| crystal | space group | system | theory | result |
|---|---|---|---|---|
| orthorhombic Ge1 S1 | Imma | at 3 gigapascals | r²SCAN+D3(BJ) | d_max from Ge to its first coordination shell 2.421 Å; volume change -9.306 % |
| orthorhombic C1 Ge7 | Pmm2 | biaxial ε∥ = +2%, (010) plane | r²SCAN | d_max from Ge to its first coordination shell 2.523 Å; perpendicular strain ε⊥ along the (010) normal -0.729 % |
| monoclinic Ge1 Mn2 Si1 | P21 | biaxial ε∥ = -1.6%, (001) plane | PBEsol | d_max from Ge to its first coordination shell 2.857 Å; perpendicular strain ε⊥ along the (001) normal 1.044 % |
| orthorhombic Ge5 Ni4 V2 | Ibam | - | r²SCAN | d_max from Ge to its first coordination shell 2.652 Å |
| orthorhombic Ge2 Mo1 Si4 Ti2 | C222 | biaxial ε∥ = +0.75%, (100) plane | r²SCAN | d_max from Ge to its first coordination shell 2.780 Å; perpendicular strain ε⊥ along the (100) normal -0.274 % |
| orthorhombic C1 Ge1 Si1 | Ima2 | at 4.5 gigapascals | r²SCAN | d_max from Ge to its first coordination shell 2.120 Å; volume change -3.924 % |
| orthorhombic Ge1 Pt1 Zr1 | Pnma | biaxial ε∥ = +1%, (001) plane | r²SCAN | d_max from Ge to its first coordination shell 2.917 Å; perpendicular strain ε⊥ along the (001) normal -0.729 % |
| Cu4Hg2SiGeS4Se4 | P1 | at 2 GPa | HSE06 | d_max from Ge to its first coordination shell 2.356 Å; volume change -2.811 % |
| Zr4Ir4Si3Ge | Pm | -3% uniaxial strain along [100] | r²SCAN | d_max from Ge to its first coordination shell 2.829 Å; average transverse strain 0.863 % |
| orthorhombic Co2 Ge1 | Pnma | uniaxially strained by +0.8% along [010] | PBEsol | d_max from Ge to its first coordination shell 2.622 Å; average transverse strain -0.245 % |
| monoclinic Ge1 S1 Se3 Sn1 | P21/m | biaxial ε∥ = +1.5%, (100) plane | HSE06+D3 | d_max from Ge to its first coordination shell 2.580 Å; perpendicular strain ε⊥ along the (100) normal -1.094 % |
| orthorhombic Cd1 Cu2 Ge1 S2 Te2 | Ama2 | biaxial ε∥ = +2.4%, (100) plane | r²SCAN | d_max from Ge to its first coordination shell 2.637 Å; perpendicular strain ε⊥ along the (100) normal -1.804 % |
| monoclinic Cu2GeS3 | - | biaxial ε∥ = -2%, (100) plane | HSE06 | d_max from Ge to its first coordination shell 2.305 Å |
| Ba3Ge4 | Immm | at 6 GPa | r²SCAN | d_max from Ge to its first coordination shell 2.488 Å; volume change -11.47 % |
| monoclinic Ge1 S1 Se1 Sn1 | P21/m | biaxial ε∥ = -2%, (001) plane | r²SCAN+rVV10 | d_max from Ge to its first coordination shell 2.567 Å; perpendicular strain ε⊥ along the (001) normal 1.006 % |
| orthorhombic Ge2 La1 Pt1 | Cmcm | uniaxially strained by +2.4% along [010] | r²SCAN | d_max from Ge to its first coordination shell 2.552 Å; average transverse strain -0.860 % |
| monoclinic Ge2 Se1 Sn2 Te3 | Pm | uniaxially strained by -1.6% along [010] | r²SCAN+rVV10 | d_max from Ge to its first coordination shell 2.777 Å; average transverse strain 0.703 % |
| monoclinic C4 Ge5 Si7 | Pm | uniaxially strained by +2% along [001] | r²SCAN | d_max from Ge to its first coordination shell 2.406 Å; average transverse strain -0.496 % |
| orthorhombic Ge1 In2 P4 Sn1 | Fmm2 | - | r²SCAN | d_max from Ge to its first coordination shell 2.365 Å |
| monoclinic C2 Ge3 Pb1 Si14 | Pm | biaxial ε∥ = +1%, (100) plane | r²SCAN | d_max from Ge to its first coordination shell 2.469 Å; perpendicular strain ε⊥ along the (100) normal -0.508 % |
| TiTa2Ge6 | C222 | +0.8% uniaxial strain along [001] | r²SCAN | d_max from Ge to its first coordination shell 2.903 Å; average transverse strain -0.157 % |
| orthorhombic Ag3 Ge1 S4 | Pmn21 | uniaxially strained by +2% along [001] | r²SCAN | d_max from Ge to its first coordination shell 2.238 Å; average transverse strain -0.848 % |
| monoclinic Co1 Ge2 Ni7 Si2 | Pm | biaxial ε∥ = -1%, (010) plane | r²SCAN | d_max from Ge to its first coordination shell 2.726 Å; perpendicular strain ε⊥ along the (010) normal 0.965 % |
| orthorhombic Al1 Ge1 Pt1 Y1 | Cmcm | - | r²SCAN | d_max from Ge to its first coordination shell 2.484 Å |